| formula | space group | system | functional | ¹⁷O A$_{iso}$ [MHz] | ¹⁷O anisotropic hfi parameter (A∥ − a)/2 [MHz] | ¹⁷O quadrupole coupling constant [MHz] | η$_Q$ | local spin population from Voronoi analysis [electrons] | p contribution to the site's PAW-sphere spin magnetisation [electrons] |
|---|---|---|---|---|---|---|---|---|---|
| monoclinic HfO2 | P21/c | interstitial Rh, charge +2, spin 1/2, about Ci symmetry, nucleus: O with 1 Rh at 2.01 Å and 3 Hf at 2.16 to 2.19 Å, 2.01 Å from the atom with the most spin, mean of 2 alike | HSE06 | -2.28 | -0.79 | -4.70 | 0.62 | 0.001 | -0.002 |